First-principles data

Crystal, Symmetry, Theory, Remark, Energy of mixing from YVO4 and BiVO4 in the I41/amd structure [meV/atom]
YBiV₂O₈, I-4m2, DFT-HSE06, doubtful: it includes the strain energy of another functional's geometry, 5.104